DFT results

1. wurtzite GaN (P63mc), B on Ga's site next to Mn on Ga's site, charge 0, spin 2, about C1 symmetry, nucleus: Ga with 4 N at 1.94 to 1.96 Å, 3.24 Å from the atom with the most spin: HSE06 (remark: the isotropic part lacks core polarization) isotropic hf interaction constant a of ⁶⁹Ga 14.3 MHz, axial hyperfine coupling constant b of ⁶⁹Ga (with A∥ = a + 2b) 1.15 MHz